Computed values

According to rev-vdW-DF2, TlSnBrF₂ [Amm2, #38] has a density of 5.34 g/cm³. At the r2SCAN level, cubic Cs₂ZrI₆ shows a density of 4.49 g/cm³, an energy above competing phases of -83 meV/atom and a cohesive energy of 3.10 eV/atom. At the r2SCAN+D3 level, Sb₂OF₄ [Cm, #8] shows a density of 4.85 g/cm³ and an energy above competing phases of 25 meV/atom. At the r2SCAN+rVV10 level, PbHg2Br3Cl3 [R3] shows a density of 6.01 g/cm³, an energy above competing phases of 92 meV/atom and a cohesive energy of 2.25 eV/atom. At the r2SCAN level, Ta₆IrSi [Pm-3, #200] shows a density of 16.12 g/cm³, an energy above competing phases of 113 meV/atom, a cohesive energy of 7.84 eV/atom and a states at Fermi level of 0.85 per eV per atom. According to r2SCAN, Ca₂Ga₂As [P-3m1, #164] has a density of 4.20 g/cm³, an energy above competing phases of 49 meV/atom, a cohesive energy of 3.41 eV/atom and a states at Fermi level of 0.32 per eV per atom. At the r2SCAN+D4 level, Y₂GeTe₇ [Cmmm, #65] shows a density of 6.37 g/cm³, an energy above competing phases of 51 meV/atom and a states at Fermi level of 0.27 per eV per atom. According to r2SCAN, Zr₃AsSe₃ [P6₃/m, #176] has a density of 5.36 g/cm³, an energy above competing phases of 36 meV/atom, a cohesive energy of 5.41 eV/atom and a states at Fermi level of 0.62 per eV per atom.